| Formula | Case | Theory | Result |
|---|---|---|---|
| [Cr(C2O4)(H2O)4]⁺ in aqueous solution | octahedral, quartet, ligand bound by 2 carboxyl O; ligand, in any protonation state: oxalate | ωB97M-V/SMD//B3LYP-D4 with no outer waters | Cr IAO atomic charge 1.56 e; intrinsic atomic orbital charge on the oxalate ligand -1.34 e; average intrinsic atomic orbital (IAO) charge per coordinated water molecule 0.19 e; most positive H atomic charge (IAO) 0.451 e; spin population at the Cr center 2.93 |
| gas-phase reaction SiH2I2 + CH3OH → SiH2IOCH3 + HI | - | PW6B95-D3(BJ)//ωB97X-D3(BJ) | heat of reaction ΔH at 298 K -24.3 kJ mol⁻¹ |